Simulation summary

Calculations on the gas-phase reaction Zr(iPr)Cl3 → ZrCl3 + iPr with PBE0-D3(BJ) (remark: not checked against measurements) yield a reaction enthalpy for bond cleavage at 298 K of 252.5 kJ/mol and a ΔrS(298 K, 1 bar) of 174 J/(mol K).
With PBE0-D3(BJ), we obtain for the gas-phase reaction InCl2(NHiPr) → InCl2 + NHiPr (remark: not checked against measurements) a reaction enthalpy for bond cleavage at 298 K of 249.6 kJ/mol and a ΔrS(298 K, 1 bar) of 185 J/(mol K).
Calculations on the gas-phase reaction RuCl → Ru + Cl with ωB97M-V//PBE0-D3(BJ) (remark: not checked against measurements; unsure, as CCSD(T) disagrees; spin-orbit coupling is treated only roughly) yield a reaction enthalpy for bond cleavage at 298 K of 370.2 kJ/mol, a ΔG (298 K, 1 bar) of 340 kJ/mol, a ΔG (500 K, 1 bar) of 320 kJ/mol and a ΔG (700 K, 1 bar) of 299 kJ/mol.
With r2SCAN-D4//PBE0-D3(BJ), we obtain for the gas-phase reaction SiH2(NH3) → SiH2 + NH3 (remark: not checked against measurements) a reaction enthalpy for bond cleavage at 298 K of 122.3 kJ/mol.